Simulation summary

α-ZrSi in Pnma, +2.25% shear strain between [010] and [100] / DFT-LDA / computed band gap 0.00 eV; vs expt.: unstrained ZrSi (B27, Pnma): band gap 0 eV (metallic, no gap)
IrSrPb2O6 in Fm-3m / GGA-PBE (remark: doubtful: it includes the strain energy of another functional's geometry) / formation energy -1.17 eV per atom
Al2CoRh in P4/mmm / DFT-LDA / formation energy -0.89 eV per atom
MoCr2NbN4 in Pmm2 / SevenNet-0 (machine-learned potential) / formation energy -0.47 eV per atom
TaTiCN in R3m / GGA-PBEsol / volume 10.2 Å³ per atom
VTa3N4O4 in Cm, [010] axis strained uniaxially by +1.5% / r²SCAN / lattice constant a 12.78 Å / lattice constant b 3.914 Å / lattice constant c 6.567 Å / density 7.551 g/cm³ / mean distance to the nearest neighbour 1.899 Å / shortest distance from Ta to its first shell of neighbours 1.867 Å
Zn3Cd3Se2Te4 in P3m1 / GLLB-SC / computed smallest direct gap 0.672 eV
SrCaZrMnO6 in Pmmm / GGA-PBEsol (remark: doubtful) / density of states within about 0.2 eV of the Fermi level 0.057 states/eV per atom / spin polarisation near the Fermi level 99.80 %
VInSe4 in P21/c, ↑↓↑↓ spin stacking of (001) planes / r²SCAN / magnetic moment 0.00 μB per atom
SnHfSi2O8 in Pmmm / MACE-MPA-0 (machine-learned potential) / shear modulus (Hill average) 110.9 GPa / Young's modulus (Hill average) 283.6 GPa
GeSiO4 in I41md / GGA-PBE / computed smallest direct gap 3.043 eV
WTa3C4 in P-1, C2/m-ordered, unlike-pair fraction 42% / r²SCAN / density of states within about 0.4 eV of the Fermi level 0.305 states/eV per atom